Calculated properties

We ran HSE06 on Na2WO4 in Fd-3m and found that its computed band gap E_g is 6.71 eV.

When Sr2Mn3P3F in P4/nmm is calculated with r2SCAN+rVV10, the largest local moment is 3.64 μ_B and the magnetic polarization J is 0.00 T.

We ran r2SCAN+rVV10 on Hg2OBr in C2/c and found that its mass density is 9.69 g/cm3, its formation energy with respect to competing phases is 5 meV atom⁻¹ and its crystal binding energy relative to isolated atoms is 1.92 eV per atom.

We ran r²SCAN on hexagonal TaCr2B4P in #187 and found that its volume is 9.6 Å³ per atom.

We ran r²SCAN on tetragonal KAgSe in #129 and found that its shear modulus is 14 GPa and its E is 37 GPa.

When hexagonal lithium zinc phosphide in #186 is calculated with r²SCAN, the computed smallest direct band-gap energy E_g,dir is 1.66 eV.

When cubic Sc3GaC in #221 is calculated with r²SCAN, the computed band gap E_g is 0.00 eV.

We ran GGA-PBE on rhombohedral Ba2EuI6 in #148 and found that its volume is 56.2 Å³ per atom.

When monoclinic gadolinium oxyhydroxide in #4 is calculated with r2SCAN+rVV10, the net magnetic moment μ is 0.00 μB/atom.

When rhombohedral AgRuCl6 in #148 is calculated with r²SCAN, the formation energy from the elements is -0.66 eV per atom.

When tetragonal CrOF in #109 is calculated with r2SCAN+rVV10, the mass density is 3.96 g/cm3, the formation energy with respect to competing phases is 217 meV atom⁻¹ and the crystal binding energy relative to isolated atoms is 5.05 eV per atom.

When monoclinic CsLuCl4 in #13 is calculated with GGA-PBE, the volume is 38.2 Å³ per atom.